Simulation summary

We ran LDA on K2CdGeSe4 (space group I-4) and found that its mean electron effective mass is 0.24 electron masses.
When Fe4Co (space group C2/m) is calculated with GGA-PBEsol, the lattice constant a is 11.54 Å, the lattice constant b is 3.958 Å, the lattice constant c is 2.427 Å, the density is 8.543 g/cm³, the mean distance to the nearest neighbour is 2.418 Å and the β of the conventional cell is 98.03 °.